crystalline HfN on amorphous Al2O3 with 4.5 O/nm² between them by DFT-r2SCAN (remark: a learned potential made the glass) → electrode work function (WF) after interface cleavage 5.395 eV
SbSi3 on amorphous HfO2 by DFT-r2SCAN (remark: a learned potential made the glass) → electrode work function (WF) after interface cleavage 4.730 eV, unrelaxed work of separation 1.196 J/m2
crystalline Ta3HfC4 on amorphous HfO2 with 2 O/nm² between them by DFT-r2SCAN (remark: a learned potential made the glass) → electrode work function (WF) after interface cleavage 5.507 eV, unrelaxed work of separation 3.779 J/m2
AlNi on amorphous HfSiO4 by DFT-r2SCAN (remark: a learned potential made the glass) → electrode work function (WF) after interface cleavage 4.289 eV, unrelaxed work of separation 1.181 J/m2
crystalline TaAlN₂ deposited on a-HfO₂, with 4.5 interfacial O atoms per nm² by DFT-r2SCAN (remark: a learned potential made the glass) → electrode work function (WF) after interface cleavage 5.975 eV
crystalline Zr₃MoC₄ deposited on a-Al₂O₃, with 2 interfacial O atoms per nm² by DFT-r2SCAN (remark: a learned potential made the glass) → electrode work function (WF) after interface cleavage 4.528 eV, unrelaxed work of separation 3.438 J/m2
largely disordered AuCa deposited on a-HfSiO₄, with 2 interfacial O atoms per nm² by DFT-r2SCAN (remark: a learned potential made the glass) → electrode work function (WF) after interface cleavage 2.785 eV, unrelaxed work of separation 2.446 J/m2
Al3Ta on amorphous HfO2 by DFT-r2SCAN (remark: a learned potential made the glass) → electrode work function (WF) after interface cleavage 4.179 eV, unrelaxed work of separation 2.033 J/m2